DFT results

DFT (r2SCAN) gives Li2Ce3P2O4 (space group I4/mmm) a magnetization M of 0.00 μB per atom.
DFT (r2SCAN) predicts that PtHgCd (space group Pmmm) has a magnetization M of 0.00 μB per atom.